First-principles data

Task: estimate the DFT (PBEsol) result for Pt_1 on W(211).
Answer: distance to the nearest W atom (at the easiest hop's saddle) 2.59 Å, height above the clean surface's outermost atom (at the easiest hop's saddle) 1.32 Å, Bader charge (at the easiest hop's saddle) -0.78 e and magnitude of its Hirshfeld spin moment (at the easiest hop's saddle) 0.00 μB